Simulation summary

Ga4Sb3As (I-42m), arsenic vacancy
functional: DD-RSH-CAM
transition level above valence band (+1/-1): 0.33 eV
transition level below conduction band (+1/-1): 0.61 eV

Pnma SnS(100) on F-43m HfPdSn(110)
functional: r2SCAN+rVV10 with HSE06 band edges
remark: this method missed its lab check
conduction offset (film less substrate): 0.22 eV